Simulation summary

CHCCHCHCHC/RuAl(110) with mixed Al/Ru termination by rev-vdW-DF2 => net Bader charge of the adsorbate -1.92 e, ΔΦ (after minus before adsorption) at one adsorbate per 1.01 nm² -0.55 eV, maximum harmonic vibrational wavenumber of the adsorbate 3067 cm-1
HCHO on CO-precovered Ir(111) (7.8 CO/nm²), surface cell area 1.03 nm² by rev-vdW-DF2 (remark: the layer rearranges into a higher form than its reference, and a lower one may exist) => net Bader charge of the adsorbate -0.42 e, adsorption-induced work function change -0.06 eV, maximum harmonic vibrational wavenumber of the adsorbate 2938 cm-1
CH₃CH₂O adsorbed on the Mo(110) surface precovered with 10.7 × 10^14 O atoms/cm², surface cell area 1.12 nm² by rev-vdW-DF2 (remark: the layer has a lower arrangement that the search missed) => net Bader charge of the adsorbate -0.44 e, adsorption-induced work function change -0.67 eV, maximum harmonic vibrational wavenumber of the adsorbate 3052 cm-1
C* on Rh(211) with 5.6 pre-adsorbed C* per nm², surface cell area 1.07 nm² by rev-vdW-DF2 (remark: the layer has a lower arrangement that the search missed) => net Bader charge of the adsorbate -0.49 e, adsorption-induced work function change 0.13 eV, maximum harmonic vibrational wavenumber of the adsorbate 614 cm-1
atomic H adsorbed on Al/Sc-terminated Al3Sc(111) precovered with 2.5 Me-amd per nm², 2.03 nm² cell, Me-amd: N,N'-dimethylacetamidinate by rev-vdW-DF2 => net Bader charge of the adsorbate -0.81 e, adsorption-induced work function change 0.00 eV, maximum harmonic vibrational wavenumber of the adsorbate 1072 cm-1
RuCl₄ on NH-precovered Ru(0001) (7.9 NH/nm²), surface cell area 1.02 nm² by rev-vdW-DF2 => net Bader charge of the adsorbate -1.31 e, adsorption-induced work function change 1.28 eV, maximum harmonic vibrational wavenumber of the adsorbate 303 cm-1
CH₃C(CH)OH on the Al-terminated (100) surface of NiAl by rev-vdW-DF2 (remark: some starts fell apart, so it may be short-lived) => net Bader charge of the adsorbate -0.91 e, ΔΦ (after minus before adsorption) at one adsorbate per 1.0 nm² -0.82 eV, maximum harmonic vibrational wavenumber of the adsorbate 3529 cm-1
SiCl adsorbate on the silicon-terminated (111) face of NiSi₂ already covered by 15.6 additional silicon atoms per square nanometer, surface cell area 1.15 nm² by rev-vdW-DF2 (remark: the surface itself rearranges) => net Bader charge of the adsorbate 0.00 e, adsorption-induced work function change -0.06 eV, maximum harmonic vibrational wavenumber of the adsorbate 523 cm-1
atomic Pt on Si-terminated PtSi(011) (b < a < c setting) with 10.1 Si per nm² preadsorbed, surface cell area 1.58 nm² by rev-vdW-DF2 (remark: the surface itself rearranges) => net Bader charge of the adsorbate -1.16 e, adsorption-induced work function change 0.07 eV, maximum harmonic vibrational wavenumber of the adsorbate 133 cm-1
H* on Co/Si-terminated CoSi(100) bearing 10.2 H* per nm², surface cell area 1.56 nm² by rev-vdW-DF2 => net Bader charge of the adsorbate -0.13 e, adsorption-induced work function change -0.04 eV, maximum harmonic vibrational wavenumber of the adsorbate 1944 cm-1
aniline adsorbed on GaAs(110), with one OH on each top Ga and one H on each top As, coverage 0.74 per nm², intact by r2SCAN+rVV10 (remark: the clean slab may have lower forms; a bond of the surface opens) => net Bader charge of the adsorbate 0.01 e, adsorption-induced vacuum level shift 0.14 eV
CH₃CH(CH₃)NC(CH₂)NCH(CH₂)CH₂ adsorbate on a Ni/Si-terminated NiSi(010) slab (bulk axes b < a < c) by rev-vdW-DF2 => net Bader charge of the adsorbate -2.21 e, ΔΦ (after minus before adsorption) at one adsorbate per 1.73 nm² -0.65 eV, maximum harmonic vibrational wavenumber of the adsorbate 3150 cm-1
Ti(C₆H₆)₂ on C₆H₆-covered C54 TiSi₂(111) (Si-terminated, initially 1.7 C₆H₆/nm²), surface cell area 1.82 nm² by rev-vdW-DF2 => net Bader charge of the adsorbate 0.30 e, adsorption-induced work function change -0.56 eV, maximum harmonic vibrational wavenumber of the adsorbate 3132 cm-1
CH₃CCC(CH₃)O adsorbed on (110)-oriented, Al/Rh-terminated RhAl after prior adsorption of 5.9 O atoms per nm², surface cell area 1.01 nm² by rev-vdW-DF2 (remark: the surface itself rearranges) => net Bader charge of the adsorbate -1.36 e, adsorption-induced work function change -0.80 eV, maximum harmonic vibrational wavenumber of the adsorbate 3043 cm-1
H2 adsorbed on Si-terminated IrSi(011) (axes b < a < c) precovered with 12.7 H per nm², 1.57 nm² cell by rev-vdW-DF2 => net Bader charge of the adsorbate -0.01 e, adsorption-induced work function change -0.01 eV, maximum harmonic vibrational wavenumber of the adsorbate 4261 cm-1
CH adsorbed on Si-terminated Mo3Si(110) precovered with 17.7 Si per nm², 1.35 nm² cell by rev-vdW-DF2 (remark: the surface itself rearranges; an adsorbed state may be short-lived; the search may have missed a lower arrangement of the layer) => net Bader charge of the adsorbate -1.88 e, adsorption-induced work function change -0.10 eV, maximum harmonic vibrational wavenumber of the adsorbate 2998 cm-1